Relaxed structures from a DFT study of B on Ga's site at the As core of the perfect 60° dislocation in GaAs (F-43m)

They can include metastable forms and reference structures, such as a clean host or a free molecule. Learned potentials proposed many of the starting structures, and made any amorphous part.

The defect in the dipole's cell (As288BGa287), relaxed in r2SCAN:
576
Lattice="18.9511 -19.7375 -0.8986 22.6495 19.7375 0.508 0 0 16.0337" pbc="T T T"
As 24.822 -0.433 -0.23
As 23.014 -3.711 0.01
Ga 18.336 -2.882 -0.006
Ga 25.32 -2.871 0.013
Ga 23.182 -6.175 0.14
As 16.102 -3.759 0.081
As 20.642 -16.858 0.21
Ga 23.023 -16.028 0.206
As 23.19 -13.561 0.236
As 25.609 -10.284 0.23
Ga 20.928 -9.454 0.223
As 20.875 -6.993 0.163
As 27.96 -6.925 0.206
Ga 16.269 -6.198 0.225
As 30.338 -3.436 0.188
Ga 16.122 -16.032 0.27
As 16.275 -13.578 0.329
Ga 25.557 -12.778 0.251
Ga 18.58 -12.739 0.267
As 18.623 -10.284 0.268
Ga 27.955 -9.446 0.27
Ga 30.302 -5.994 0.272
Ga 14.071 -9.478 0.389
As 14.013 -7.058 0.392
As 11.129 -0.605 0.39
As 11.786 -10.283 0.513
Ga 11.572 -2.992 0.503
Ga 32.881 -2.738 0.494
As 7.169 -7.041 0.732
Ga 9.454 -6.279 0.686
As 40.427 -0.433 0.665
As 33.502 -0.315 0.738
Ga 35.914 0.45 0.695
As 36.459 2.875 0.839
Ga 5.255 -2.862 0.918
As 9.358 -3.881 1.002
Ga 1.197 0.445 1.05
Ga 32.137 3.973 1.01
Ga 34.443 7.049 0.961
As 5.689 -0.436 1.066
Ga 8.116 0.242 1.088
As 29.901 3.113 1.145
As 32.131 6.361 1.063
As 8.82 2.671 1.163
Ga 27.563 7.083 1.244
Ga 29.819 10.289 1.169
Ga 11.348 3.424 1.269
As 11.313 5.984 1.25
Ga 13.648 6.914 1.326
As 13.658 9.439 1.275
As 27.528 9.505 1.261
Ga 16.003 10.269 1.349
Ga 25.35 13.595 1.35
Ga 25.445 3.746 1.413
As 18.407 6.152 1.407
As 25.316 6.193 1.354
Ga 20.713 6.985 1.404
As 20.676 9.447 1.378
Ga 22.982 10.287 1.355
As 23.044 12.744 1.386
As 16.068 12.759 1.355
Ga 18.43 13.559 1.398
As 14.442 -0.55 1.533
As 16.252 2.832 1.46
As 23.21 2.862 1.504
Ga 18.554 3.686 1.49
As 18.631 16.024 1.459
As 25.571 16.042 1.451
Ga 21.01 16.865 1.468
As 21.362 -0.442 1.748
Ga 16.669 0.384 1.664
Ga 23.618 0.421 1.731
As 28.274 -0.358 1.773
As 19.516 -3.717 2.024
Ga 21.792 -2.883 1.985
As 26.604 -3.659 2.062
Ga 14.943 -2.931 2.064
Ga 28.949 -2.772 2.121
Ga 30.268 0.906 2.067
Ga 19.535 -16.02 2.224
Ga 22.04 -12.736 2.241
As 22.094 -10.27 2.229
Ga 24.426 -9.46 2.224
As 17.422 -7.014 2.23
As 24.39 -6.982 2.161
Ga 19.7 -6.172 2.159
Ga 26.717 -6.14 2.186
As 17.199 -16.88 2.261
As 19.709 -13.562 2.264
Ga 15.181 -12.726 2.348
As 29.12 -10.326 2.293
Ga 17.485 -9.459 2.279
As 31.479 -6.89 2.307
As 15.2 -10.292 2.379
Ga 12.875 -6.272 2.416
As 12.768 -3.861 2.407
Ga 10.641 -9.523 2.539
Ga 33.857 -6.122 2.454
As 34.02 -3.636 2.505
As 10.619 -7.128 2.603
Ga 36.459 -2.86 2.57
As 36.97 -0.427 2.688
Ga 39.353 0.424 2.679
Ga 6.138 -6.139 2.76
B 8.474 -3.127 2.845
Ga 32.571 0.733 2.787
As 6.443 -3.69 2.858
Ga 35.461 3.796 2.865
As 35.537 6.22 2.947
As 8.94 -1.021 3.049
As 2.268 -0.411 3.047
As 33.171 3.089 2.983
Ga 4.643 0.436 3.077
As 5.198 2.861 3.107
Ga 7.65 3.599 3.134
Ga 30.996 7.117 3.09
As 30.966 9.518 3.149
Ga 28.759 3.906 3.167
As 7.762 6.094 3.16
As 28.717 6.313 3.229
Ga 10.14 6.878 3.231
As 12.663 2.68 3.305
As 24.133 9.476 3.349
Ga 12.488 10.314 3.258
Ga 26.418 10.339 3.281
As 26.478 12.786 3.331
Ga 13.097 0.201 3.398
As 26.597 2.914 3.423
Ga 14.982 3.622 3.421
As 14.876 6.111 3.353
As 21.889 6.168 3.412
Ga 17.204 6.961 3.397
Ga 24.169 7.021 3.362
As 17.181 9.441 3.362
Ga 19.511 10.264 3.381
As 19.578 12.731 3.399
Ga 21.909 13.567 3.396
Ga 24.45 16.89 3.442
As 19.767 2.86 3.519
Ga 22.041 3.709 3.492
As 22.113 16.025 3.461
As 17.895 -0.447 3.715
Ga 20.155 0.411 3.711
Ga 27.042 0.497 3.724
As 24.822 -0.435 3.779
As 23.014 -3.711 4.02
Ga 18.332 -2.88 4.008
Ga 25.32 -2.872 4.022
Ga 23.182 -6.176 4.15
As 16.095 -3.753 4.096
As 20.642 -16.857 4.22
Ga 23.022 -16.027 4.215
As 23.189 -13.561 4.245
As 25.609 -10.285 4.238
Ga 20.928 -9.454 4.232
As 20.874 -6.993 4.173
As 27.96 -6.925 4.214
Ga 16.269 -6.193 4.234
As 30.339 -3.436 4.197
Ga 16.122 -16.032 4.28
As 16.274 -13.578 4.339
Ga 25.557 -12.778 4.258
Ga 18.579 -12.739 4.277
As 18.623 -10.284 4.279
Ga 27.955 -9.446 4.278
Ga 30.302 -5.995 4.28
As 11.058 -0.703 4.318
Ga 14.07 -9.479 4.399
As 14.014 -7.058 4.405
Ga 11.613 -3.052 4.403
As 11.783 -10.28 4.525
As 9.375 -3.931 4.54
Ga 32.881 -2.738 4.503
Ga 9.452 -6.333 4.597
As 7.159 -7.056 4.739
As 40.427 -0.433 4.674
As 33.502 -0.315 4.747
Ga 35.914 0.45 4.704
Ga 5.251 -2.858 4.847
As 36.459 2.875 4.849
Ga 8.15 0.242 5.024
Ga 32.137 3.973 5.019
Ga 34.443 7.052 4.975
As 5.709 -0.438 5.08
Ga 1.197 0.445 5.057
As 8.825 2.679 5.115
As 32.131 6.362 5.072
As 29.901 3.113 5.154
Ga 27.56 7.077 5.25
Ga 29.813 10.277 5.174
Ga 11.351 3.43 5.265
As 11.314 5.986 5.255
Ga 13.65 6.914 5.333
As 13.658 9.439 5.282
As 27.522 9.497 5.269
Ga 25.35 13.597 5.344
Ga 25.443 3.743 5.421
As 18.406 6.15 5.415
As 25.313 6.189 5.362
Ga 20.712 6.984 5.411
As 20.675 9.446 5.384
Ga 16.003 10.269 5.357
Ga 22.981 10.287 5.359
As 23.043 12.744 5.387
As 16.068 12.759 5.362
Ga 18.43 13.559 5.406
As 25.566 16.044 5.404
As 14.415 -0.547 5.532
As 16.249 2.83 5.468
As 23.209 2.86 5.512
Ga 18.552 3.683 5.498
As 18.631 16.024 5.468
Ga 21.009 16.866 5.475
Ga 16.652 0.379 5.662
Ga 23.617 0.42 5.739
As 21.361 -0.443 5.756
As 28.274 -0.358 5.781
As 19.514 -3.718 6.035
Ga 21.791 -2.885 5.995
As 26.604 -3.659 6.072
Ga 14.891 -2.93 6.065
Ga 28.95 -2.772 6.13
Ga 30.268 0.906 6.076
Ga 19.536 -16.021 6.234
Ga 22.04 -12.736 6.25
As 22.093 -10.27 6.239
Ga 24.426 -9.46 6.232
As 17.419 -7.012 6.24
As 24.39 -6.982 6.17
Ga 19.698 -6.172 6.169
Ga 26.717 -6.141 6.194
As 17.198 -16.879 6.271
As 19.709 -13.563 6.274
As 29.12 -10.327 6.3
Ga 17.482 -9.458 6.288
As 31.479 -6.89 6.315
Ga 15.18 -12.725 6.359
As 15.197 -10.291 6.39
Ga 12.865 -6.267 6.423
As 12.704 -3.86 6.403
Ga 10.626 -9.486 6.537
Ga 33.858 -6.123 6.462
As 34.021 -3.636 6.514
As 10.592 -7.079 6.587
Ga 36.46 -2.859 6.579
Ga 8.468 -3.109 6.724
As 36.97 -0.426 6.698
Ga 39.353 0.425 6.688
Ga 6.077 -6.206 6.766
Ga 32.57 0.733 6.796
As 6.165 -3.777 6.86
Ga 35.461 3.796 6.875
As 33.171 3.089 6.992
As 35.537 6.22 6.957
As 9.048 -0.745 7.087
As 2.277 -0.413 7.052
Ga 4.651 0.435 7.083
As 5.204 2.859 7.112
Ga 7.66 3.58 7.124
Ga 30.996 7.121 7.099
Ga 28.759 3.908 7.175
As 7.766 6.083 7.159
As 28.717 6.316 7.236
Ga 10.139 6.878 7.238
As 30.963 9.522 7.157
As 12.667 2.7 7.313
Ga 12.489 10.314 7.265
Ga 26.395 10.308 7.289
As 26.429 12.743 7.337
Ga 13.145 0.231 7.434
As 26.596 2.914 7.431
Ga 14.986 3.634 7.429
As 14.879 6.12 7.361
As 21.882 6.159 7.42
Ga 17.207 6.966 7.405
Ga 24.16 7.008 7.37
As 17.183 9.444 7.369
As 24.114 9.457 7.357
Ga 19.514 10.266 7.388
As 19.582 12.732 7.405
Ga 21.914 13.568 7.4
Ga 24.477 16.888 7.429
As 19.763 2.855 7.527
Ga 22.037 3.702 7.5
As 22.129 16.025 7.459
As 17.885 -0.448 7.718
Ga 20.148 0.407 7.715
Ga 27.042 0.497 7.733
As 24.822 -0.435 7.787
As 23.012 -3.713 8.03
Ga 18.313 -2.882 8.009
Ga 25.318 -2.873 8.031
As 16.07 -3.751 8.093
As 20.647 -16.861 8.226
Ga 23.028 -16.029 8.222
As 25.612 -10.288 8.244
Ga 20.927 -9.454 8.241
As 20.872 -6.993 8.182
As 27.961 -6.925 8.222
Ga 16.259 -6.19 8.24
Ga 23.181 -6.177 8.159
As 30.34 -3.436 8.206
Ga 16.122 -16.031 8.29
As 16.273 -13.576 8.35
As 23.192 -13.562 8.252
Ga 25.56 -12.784 8.261
Ga 18.579 -12.739 8.286
As 18.621 -10.283 8.288
Ga 27.956 -9.447 8.285
Ga 30.303 -5.994 8.289
Ga 14.063 -9.474 8.408
As 14.003 -7.053 8.414
Ga 11.632 -3.02 8.444
As 11.133 -0.645 8.389
As 11.772 -10.263 8.523
Ga 32.883 -2.738 8.513
Ga 9.473 -6.361 8.644
As 7.163 -7.049 8.746
As 9.455 -3.982 8.731
As 40.432 -0.434 8.68
Ga 35.913 0.452 8.714
As 33.502 -0.314 8.756
Ga 5.183 -2.857 8.893
As 36.458 2.878 8.861
Ga 32.137 3.975 9.027
Ga 34.437 7.065 8.977
As 5.712 -0.442 9.087
Ga 8.139 0.318 9.072
Ga 1.202 0.44 9.063
As 8.826 2.731 9.149
As 32.129 6.364 9.08
As 29.901 3.115 9.162
Ga 29.812 10.283 9.184
Ga 11.358 3.445 9.278
As 11.317 5.997 9.265
Ga 13.652 6.921 9.342
Ga 27.56 7.077 9.259
As 13.66 9.443 9.291
As 27.521 9.496 9.277
Ga 25.443 3.742 9.429
As 18.405 6.152 9.424
As 25.313 6.187 9.37
Ga 20.711 6.982 9.42
As 20.671 9.444 9.394
Ga 16.006 10.272 9.365
Ga 22.975 10.282 9.369
As 23.033 12.739 9.398
As 16.07 12.761 9.37
Ga 18.433 13.559 9.413
Ga 25.337 13.589 9.358
As 25.516 16.041 9.436
As 16.251 2.834 9.477
As 23.208 2.858 9.52
Ga 18.553 3.685 9.507
As 18.638 16.023 9.472
Ga 21.019 16.864 9.476
As 14.442 -0.544 9.557
Ga 16.671 0.385 9.68
Ga 23.614 0.418 9.746
As 21.357 -0.443 9.761
As 28.275 -0.358 9.789
As 19.5 -3.717 10.039
Ga 21.781 -2.885 10
As 26.605 -3.66 10.079
Ga 14.917 -2.93 10.092
Ga 28.95 -2.772 10.137
Ga 30.268 0.908 10.083
Ga 19.539 -16.024 10.24
As 22.095 -10.272 10.246
Ga 24.429 -9.466 10.241
As 17.411 -7.008 10.247
As 24.392 -6.987 10.178
Ga 19.692 -6.171 10.176
Ga 26.718 -6.142 10.202
As 17.202 -16.882 10.277
As 19.712 -13.565 10.28
Ga 22.043 -12.737 10.258
As 29.121 -10.322 10.31
Ga 17.477 -9.455 10.296
As 31.481 -6.887 10.324
Ga 15.176 -12.72 10.368
As 15.191 -10.285 10.4
Ga 12.865 -6.257 10.439
As 12.732 -3.845 10.434
Ga 33.861 -6.121 10.471
As 34.027 -3.636 10.522
Ga 10.635 -9.507 10.563
As 10.607 -7.109 10.627
Ga 36.469 -2.861 10.587
As 36.973 -0.428 10.704
Ga 39.356 0.421 10.694
Ga 6.077 -6.21 10.775
Ga 8.464 -3.099 10.82
Ga 32.57 0.735 10.804
As 6.164 -3.78 10.873
Ga 35.457 3.807 10.882
As 33.169 3.092 11
As 35.53 6.234 10.965
As 9.049 -0.732 11.104
As 2.274 -0.415 11.063
Ga 4.652 0.434 11.09
As 5.207 2.861 11.123
Ga 30.994 7.121 11.108
Ga 7.656 3.611 11.15
Ga 28.759 3.907 11.185
As 7.764 6.103 11.177
As 28.716 6.314 11.246
Ga 10.142 6.885 11.249
As 30.963 9.522 11.167
As 12.668 2.704 11.322
Ga 12.491 10.317 11.275
Ga 26.394 10.306 11.297
As 26.428 12.741 11.347
Ga 13.142 0.235 11.438
As 26.596 2.914 11.44
Ga 14.988 3.635 11.438
As 14.879 6.122 11.37
As 21.882 6.159 11.429
Ga 17.207 6.966 11.414
Ga 24.161 7.007 11.379
As 17.182 9.444 11.379
As 24.113 9.456 11.366
Ga 19.511 10.265 11.398
As 19.577 12.731 11.416
Ga 21.908 13.565 11.413
As 19.764 2.856 11.536
Ga 22.037 3.703 11.509
As 22.109 16.023 11.478
Ga 24.444 16.89 11.458
As 17.895 -0.446 11.732
Ga 20.156 0.408 11.727
Ga 27.041 0.497 11.74
As 24.821 -0.435 11.794
As 23.012 -3.713 12.032
Ga 18.318 -2.882 12.027
Ga 25.318 -2.873 12.036
As 16.076 -3.75 12.124
As 20.647 -16.862 12.236
Ga 23.028 -16.028 12.231
Ga 20.928 -9.454 12.247
As 20.872 -6.993 12.186
As 27.961 -6.925 12.231
Ga 23.181 -6.177 12.164
As 30.34 -3.436 12.213
Ga 16.123 -16.032 12.294
As 23.192 -13.562 12.262
Ga 25.561 -12.785 12.282
Ga 18.58 -12.74 12.291
As 18.622 -10.284 12.291
As 25.612 -10.289 12.258
Ga 27.956 -9.447 12.296
Ga 16.259 -6.189 12.254
Ga 30.303 -5.994 12.297
As 16.274 -13.578 12.353
Ga 14.06 -9.465 12.422
As 14 -7.042 12.432
As 11.134 -0.639 12.407
Ga 11.63 -3.017 12.47
Ga 32.883 -2.738 12.519
As 11.772 -10.259 12.557
Ga 9.475 -6.353 12.665
As 40.429 -0.434 12.691
Ga 35.915 0.451 12.718
As 7.165 -7.046 12.756
As 9.455 -3.974 12.823
As 33.504 -0.315 12.763
Ga 5.182 -2.857 12.903
As 36.459 2.876 12.862
Ga 32.137 3.977 13.037
Ga 34.438 7.068 12.997
As 5.708 -0.441 13.097
Ga 8.131 0.324 13.083
Ga 1.199 0.44 13.073
As 32.129 6.366 13.09
As 8.824 2.734 13.163
As 29.901 3.116 13.172
Ga 29.814 10.285 13.193
Ga 11.359 3.446 13.29
As 11.317 5.998 13.275
Ga 27.561 7.078 13.268
As 13.66 9.444 13.3
As 27.523 9.498 13.285
Ga 25.444 3.743 13.438
As 18.406 6.152 13.432
As 25.314 6.189 13.379
Ga 13.652 6.921 13.351
Ga 20.712 6.983 13.429
As 20.672 9.445 13.403
Ga 16.006 10.272 13.375
Ga 22.976 10.283 13.378
As 23.034 12.739 13.408
As 16.071 12.761 13.381
Ga 18.433 13.559 13.425
Ga 25.339 13.59 13.369
As 25.517 16.041 13.449
As 16.251 2.833 13.486
As 23.209 2.86 13.529
Ga 18.553 3.685 13.515
As 18.639 16.024 13.488
Ga 21.021 16.864 13.501
As 14.443 -0.544 13.561
Ga 16.673 0.384 13.689
As 21.362 -0.443 13.772
As 28.274 -0.357 13.798
Ga 23.618 0.42 13.756
As 19.517 -3.718 14.046
Ga 21.793 -2.885 14.008
As 26.604 -3.659 14.086
Ga 14.897 -2.928 14.117
Ga 28.95 -2.771 14.145
Ga 30.268 0.908 14.094
Ga 19.536 -16.021 14.247
Ga 24.426 -9.46 14.249
As 24.39 -6.982 14.185
Ga 19.698 -6.173 14.184
Ga 26.717 -6.14 14.21
As 17.199 -16.88 14.285
As 19.709 -13.563 14.288
Ga 22.04 -12.736 14.266
As 22.093 -10.27 14.254
As 29.12 -10.327 14.32
Ga 17.484 -9.459 14.302
As 17.42 -7.014 14.253
As 31.479 -6.889 14.333
Ga 15.181 -12.726 14.372
As 15.199 -10.292 14.402
Ga 12.857 -6.239 14.456
Ga 33.858 -6.122 14.48
As 12.699 -3.826 14.486
As 34.021 -3.636 14.531
Ga 10.627 -9.474 14.591
Ga 36.46 -2.859 14.595
As 10.591 -7.065 14.673
As 36.971 -0.426 14.712
Ga 39.354 0.424 14.704
Ga 6.08 -6.205 14.785
Ga 32.571 0.733 14.81
As 6.164 -3.776 14.886
Ga 8.463 -3.092 14.923
Ga 35.462 3.795 14.888
As 33.171 3.089 15.007
As 35.538 6.218 14.969
As 9.048 -0.724 15.109
As 2.27 -0.412 15.073
Ga 4.639 0.437 15.094
As 5.203 2.859 15.133
Ga 30.997 7.125 15.118
Ga 7.66 3.579 15.18
Ga 28.76 3.911 15.194
As 7.766 6.082 15.195
As 30.965 9.527 15.176
As 12.668 2.703 15.333
As 28.719 6.319 15.256
Ga 10.14 6.878 15.261
Ga 12.489 10.315 15.284
Ga 26.397 10.31 15.306
Ga 13.146 0.232 15.441
As 26.597 2.917 15.449
Ga 14.987 3.636 15.447
As 14.88 6.122 15.379
As 21.883 6.161 15.438
Ga 17.208 6.967 15.423
Ga 24.162 7.009 15.388
As 17.184 9.445 15.388
As 24.116 9.458 15.375
Ga 19.514 10.267 15.408
As 19.582 12.733 15.427
As 26.432 12.744 15.357
Ga 21.914 13.568 15.425
As 19.765 2.857 15.545
Ga 22.038 3.704 15.517
As 22.132 16.025 15.497
Ga 24.481 16.887 15.489
As 17.896 -0.448 15.742
Ga 20.156 0.409 15.735
Ga 27.042 0.499 15.749
